Formula; Space group; Method; Result
Pt7ZnBi2P2; I4/mmm, No. 139; r²SCAN; "L* value 84; CIE a* -1; b* coordinate in CIELAB colour space 1; chroma (C*ab) 2"
Pd13Si2; P-1, No. 2; r²SCAN; "single-crystal elastic constant C24 -11.8 GPa; single-crystal elastic constant C25 8.1 GPa; single-crystal elastic constant C26 13.6 GPa; single-crystal elastic constant C34 -14.0 GPa; single-crystal elastic constant C35 -9.3 GPa; single-crystal elastic constant C36 13.8 GPa"
Cs2HgTe2; I4/mmm; r²SCAN+rVV10; energy offset between the first and second valence bands 0.00 eV
FeUBr6; C2/m, No. 12; r²SCAN+U+rVV10 shifted to the HSE06 gap; "refractive index for 589 nm light polarised parallel to the b-axis 1.95; refractive index (589 nm, 47° from c) 2.05; n(589 nm) at 28° from the a axis 2.06"
RbLaNb2O7; P4/mmm; r²SCAN; volume 15.3 A^3/atom
Na3CoGa3O8; R-3m, No. 166; r²SCAN+U; "number of electrons in occupied 3d states per Co atom 6.9; centroid of the occupied Co 3d PDOS (E_VBM = 0) -3.30 eV; number of electrons in occupied 4s states per Ga atom 0.5; centroid of the occupied Ga 4s PDOS (E_VBM = 0) -5.25 eV; number of electrons in occupied 4p states per Ga atom 0.7; centroid of the occupied Ga 4p PDOS (E_VBM = 0) -3.40 eV"
La3Ni2Rh2Ge4; Immm, No. 71; r²SCAN; DOS at the Fermi level 0.55 per eV per atom
Y3AlSi3; Cmcm; r²SCAN; ρλ along the worst axis 30.1 ×10⁻¹⁶ Ω m²
Fr2NaAcBr6; Fm-3m; r²SCAN+rVV10; average electron effective mass 0.33 m0
Tl3PdF6; I4/m, No. 87; r²SCAN shifted to the HSE06 gap; "refractive index at 589 nm (E ⊥ c) 2.27; refractive index at 589 nm for light polarized along c 2.48"
Cu3VTeS3; R3m, No. 160; r²SCAN; "in-plane (ab) electron effective mass 2.3 m0; electron effective mass along c 2.1 m0"
CaBiPuO6; P-31c, No. 163; r²SCAN; "conduction-band density-of-states effective mass 19 m0; effective density of states at the conduction band edge at room temperature 2.1e+21 cm^-3; energy offset of the next same-spin conduction band 0.00 eV; separation between Ec↑ and Ec↓ 0.19 eV; hole effective mass mh* 4.3 m0; hole density-of-states effective mass 7.1 m0"